Within r2SCAN+rVV10//rev-vdW-DF2, CH2CHCHCH2-covered Ir(100) (lateral cell area: 1.19 nm²) (remark: a forced packing, past saturation) is found to have an average E_ads at 4.2 adsorbates/nm², negative for exothermic adsorption of -2.46 eV.

Within hybrid DFT (HSE06), a substitutional N dopant in cubic diamond (carbon) (total magnetic moment 1 μB for q = 0 and 0 μB for q = -1) (remark: such energies were too low in their lab check) is found to have a vertical transition energy for radiative electron capture, initial charge state 0 of 0.37 eV, a vertical optical transition energy for electron ionization at q = -1 of 1.01 eV, a vertical transition energy for radiative hole capture, initial charge state -1 of 4.28 eV and a Franck-Condon photoionization energy for hole release from charge 0 of 4.92 eV.

Within HSE06 on r2SCAN geometries, an O atom (bonded to 4 Zn at 1.95 to 2.01 Å) in amorphous phase of In-Ga-Zn-O with 1:1:4 cation stoichiometry (quenched sample no. 5, free of defects) (remark: such values missed their lab check; a learned potential made the glass) is found to have a C_Q(¹⁷O) of -1.71 MHz.

Within DD-PBE0 on HSE06 geometries, W at the Hf position neighboring the O vacancy in hafnium zirconate (HfZrO4) (Pc) (polar orthorhombic phase, Hf and Zr in alternate (001) planes, charge -1, spin 1/2, on the O site with 1 Hf and 2 Zr at a mean 2.11 Å, about C1 symmetry, nucleus: O with 2 Zr at 2.02 to 2.19 Å and 1 Hf at 2.11 Å, 3.56 Å from the atom with the most spin) (remark: this charge is never the stable one; the ground state is unsure) is found to have an isotropic hyperfine parameter a for ¹⁷O of -4.37 MHz, a ¹⁷O anisotropic hfi parameter (A∥ − a)/2 of -1.63 MHz, a quadrupolar coupling constant χ of oxygen-17 of 1.35 MHz and a N↑ − N↓ in the atom's Voronoi cell of 0.015 electrons.

Within harmonic transition-state theory on rev-vdW-DF2, the CH3CHCH2N(CH3)CH3* → CH3CHCHN(CH3)CH3* + H* step on the (101) face of Al/Cu-terminated θ-CuAl2 (remark: this method missed its lab check on barriers) is found to have a log10 of the forward rate constant in s⁻¹ at 200 °C of 4.2, a log10 of the forward rate constant in s⁻¹ at 300 °C of 6.0, a log10 of the forward rate constant in s⁻¹ at 400 °C of 7.3 and a log10 kb (s⁻¹ per site, unit coverages) at 300 °C of 7.4.

Within RPBE//r2SCAN+rVV10, the etch step (*Si)2SiCl2 + Cl2(g) → (*Si)SiCl3 + *SiCl (Cl2 breaking the Si-Si back bond; once the site has reacted with 1 Cl2) on Si0.5Ge0.5(100)-(2×1), with one Cl on each dimer atom (at the Si that starts bonded to Cl at 2.04, Cl at 2.06, Si at 2.33 and Si at 2.33 Å, whose 2.33 Å bond breaks, 1.22 nm² cell) (remark: not checked against measurements; includes the strain of a crowded layer; one random arrangement of the alloy) is found to have an adsorption energy of the pre-reaction complex (negative if exothermic) of 0.09 eV and a ΔE_rxn from isolated reactants to product of -1.30 eV.

An O atom (of a hydroxyl; neighbours Ga at 1.83 Å (which has 4 O), Zn at 2.01 Å (5 O); H at 1.008 Å; 1.01 Å from the defect) at interstitial H (charge +1; as a hydroxyl; nearest metals Ga at 2.3 Å, Ga at 2.4 Å, Zn at 2.5 Å, Zn at 2.6 Å and Ga at 3.1 Å) in amorphous In-Ga-Zn oxide (In:Ga:Zn = 1:4:1) was studied in r2SCAN with a full core hole (remark: such values missed their lab check; a learned potential made the glass), where its O K-edge absorption onset shift relative to the same atom without the defect equals 2.01 eV and its ΔE_centroid (O K-edge XAS, relative to the same atom without the defect) equals 0.97 eV.

Within r2SCAN ΔSCF on r2SCAN+rVV10 geometries, a C atom (bonded to 2 H and 2 C; one of 2 alike) of intact adsorbed trimethyl(pyrrolidino)silane on bare Cu(111) (coverage 0.67 per nm²) (remark: its lab check passed, but had no case like this) is found to have a C 1s core-level binding energy relative to EF (calibrated against one experimental peak) of 284.72 eV.